Computed values

crystal & symmetry & method & result \\
\hline
HfNiP & P6_3/mmc & DFT-r2SCAN & interband ε2 (3 eV) 11; interband ε2 (5 eV) 12 \\
Ni2RhSe4 & P-1 & DFT-r2SCAN & interband ε2 (3 eV) 11; interband ε2 (5 eV) 5.6 \\
Nb4CuGaC2 & P-6m2 & DFT-r2SCAN & interband ε2 (0.5 eV) 37; interband ε2 (0.75 eV) 42; interband ε2 (1 eV) 67; interband ε2 (1.25 eV) 40; interband ε2 (1.5 eV) 27; interband ε2 (2 eV) 15 \\
MgRhIrSn & F-43m & DFT-r2SCAN & interband ε2 (3 eV) 11; interband ε2 (5 eV) 8.2 \\
AsSe & Pmma & r2SCAN+rVV10 & interband ε2 (3 eV) 4.5; interband ε2 (5 eV) 8.8 \\
Cu4PdSb3Sr2 & P-4m2 & DFT-r2SCAN & interband ε2 (0.5 eV) 32; interband ε2 (0.75 eV) 13; interband ε2 (1 eV) 12; interband ε2 (1.25 eV) 15; interband ε2 (1.5 eV) 18; interband ε2 (2 eV) 17 \\
AlCuSr & P4/nmm & DFT-r2SCAN & interband ε2 (0.5 eV) 30; interband ε2 (0.75 eV) 17; interband ε2 (1 eV) 17; interband ε2 (1.25 eV) 17; interband ε2 (1.5 eV) 23; interband ε2 (2 eV) 12 \\
Rh5TiZn4 & P4/mmm & DFT-r2SCAN & interband ε2 (3 eV) 17; interband ε2 (5 eV) 7.8 \\
Si2YZr & Pmc2_1 & DFT-r2SCAN & interband ε2 (3 eV) 15; interband ε2 (5 eV) 10 \\
B6CrTa2 & P6/mmm & DFT-r2SCAN & interband ε2 (0.5 eV) 63; interband ε2 (0.75 eV) 55; interband ε2 (1 eV) 44; interband ε2 (1.25 eV) 37; interband ε2 (1.5 eV) 33; interband ε2 (2 eV) 21 \\
Ru3W & P6_3/mmc & DFT-r2SCAN & interband ε2 (0.5 eV) 135; interband ε2 (0.75 eV) 51; interband ε2 (1 eV) 43; interband ε2 (1.25 eV) 41; interband ε2 (1.5 eV) 43; interband ε2 (2 eV) 38 \\
Cr4Mo3V & Pmmm & DFT-r2SCAN & interband ε2 (0.5 eV) 16; interband ε2 (0.75 eV) 23; interband ε2 (1 eV) 28; interband ε2 (1.25 eV) 32; interband ε2 (1.5 eV) 36; interband ε2 (2 eV) 36 \\